Computed values

alpha-quartz SiO2 in P3221, Cr at the Si position (CrSi), charge -1, spin 3/2, about C2 symmetry, nucleus: O with 2 Si at 1.61 to 1.62 Å, 3.76 Å from the atom with the most spin, mean of 2 alike; HSE06; smallest-magnitude principal value of the ¹⁷O hyperfine tensor: -0.15 MHz; principal component of A(¹⁷O) with the second-largest magnitude: -0.17 MHz; largest-magnitude principal value of the ¹⁷O hyperfine tensor: -0.75 MHz; core contribution to the ¹⁷O Fermi contact term: 0.00 MHz
the reaction CNH* → CN* + H* on Si-terminated TaSi2(10-12); harmonic transition-state theory on rev-vdW-DF2 (remark: this method missed its lab check on barriers; the surface itself rearranges; the barrier may be far too high, as the path may not begin at the reactant's lowest pose); log10 k_fwd (s⁻¹) at 200 °C: 1.7; log10 k_fwd (s⁻¹) at 300 °C: 3.8; log10 k_fwd (s⁻¹) at 400 °C: 5.4; 300 °C reverse rate constant per site at unit coverages, log10(k/s⁻¹): 4.5
NF3 on TiN(111) with the next N layer replaced by a full layer of O, 1.08 intact molecules per nm²; r²SCAN+rVV10 (remark: an idealized termination; at best metastable, as a reacted form is lower in r2SCAN+rVV10); total Bader charge summed over the adsorbate atoms, net of nuclear charge: 0.00 e; adsorbate-induced work function change: 0.05 eV
amorphous InGaZnO4 (cooled at 3 K/ps), O atom (bonded to 2 In and 1 Zn; 3.13 Å from the defect) at an O vacancy holding one H (charge -1; as H on metal; the missing O was bonded to 3 Ga; nearest metals Ga at 1.9 Å, Ga at 2.4 Å, Ga at 2.5 Å, Ga at 2.7 Å and Zn at 3.4 Å); r2SCAN (remark: such values missed their lab check; a learned potential made the glass; it may ionize in a larger cell; metals trap two of the electrons, and in HSE06 such forms are almost never as stable as charge +1); ¹⁷O quadrupole coupling C_Q (eQV_zz/h): 6.59 MHz; asymmetry parameter η of the electric field gradient tensor: 0.27
zinc-blende AlP in F-43m, interstitial C; r²SCAN with HSE06 band edges (remark: a lower state may be missing); (+/0) defect level above the top of the valence band: 0.89 eV; (+/0) defect level below the bottom of the conduction band: 1.39 eV; (0/-) defect level above the top of the valence band: 1.94 eV; (0/-) defect level below the bottom of the conduction band: 0.34 eV
adsorbed PF3 on Rh(111) with preadsorbed P at 5.1 atoms/nm², slab cell with a surface area of 1.57 nm²; rev-vdW-DF2 (remark: the surface itself rearranges); nearest-neighbour P_ads–Rh_surf distance: 2.16 Å; d(F–P) in the adsorbate: 1.58 Å
gas-to-solid reaction forming one NbSi2(s) from NbF5(g) and 13/4 SiH2Cl2(g), with 5/4 SiF4(g) and 13/2 HCl(g) as by-products; rev-vdW-DF2 (remark: this method missed its lab check, putting depositions too far uphill); ΔE_elec of reaction: 1.40 eV; free energy change of the reaction at 200 °C, 1 bar of each gas: -0.45 eV; free energy change of the reaction at 300 °C, 1 bar of each gas: -0.82 eV; free energy change of the reaction at 400 °C, 1 bar of each gas: -1.18 eV
c-Si, complex formed by Au on a lattice site and C on a lattice site (AuSi–CSi), N↑ − N↓ equivalent to 0 μB at q = +1 and 1 μB at q = 0; r2SCAN; configuration coordinate displacement ΔQ for the +1/0 transition: 1.19 amu^½ Å; maximum ionic displacement between the +1 and 0 charge states: 0.07 Å
bare Cu(111), reaction [C5HF6O2]* + Ru(tmm)(CO)3 → [C5HF6O2]Ru(tmm)(CO)2* + CO (Ru(tmm)(CO)3 = tricarbonyl(trimethylenemethane)ruthenium) at a full inhibitor layer of hexafluoroacetylacetone (enol) (bound by Hhfac → C5HO2F6* + ½ H2; 2.7 per nm²), 1.48 nm² cell; rev-vdW-DF2//r²SCAN+rVV10 (remark: not checked against measurements; the separated products may be too high); reaction energy including product desorption, relative to the separated reactants: 1.72 eV
non-polar orthorhombic (Pbcn) HfO2 with Zr on 50% of the cation sites, with the dopants filling adjacent cation planes in turn, normal to the polar phase's a axis, stress-free, Hf16Zr16O64 cell; r²SCAN+rVV10; effective number of nearest neighbors of Zr: 5.8; mean bond distance of Zr to its bonded neighbours: 2.093 Å; effective number of nearest neighbors of Hf: 5.8; mean bond distance of Hf to its bonded neighbours: 2.084 Å; effective number of nearest neighbors of O: 2.9; mean bond distance of O to its bonded neighbours: 2.088 Å
cyclo[C(C(CH3)2)CHCHC(CH3)CHCH]* + O* → cyclo[C(C(CH2)(CH3))CHCHC(CH3)CHCH]* + OH* on Ru(10-11); RPBE//rev-vdW-DF2 (remark: not checked against measurements); reaction energy for separately adsorbed reactants and products: 0.11 eV
CH3CH2C(C)O* → CH3CHC(C)O* + H* on Mo(321); rev-vdW-DF2 (remark: not checked against measurements); reaction energy for separately adsorbed reactants and products: -0.24 eV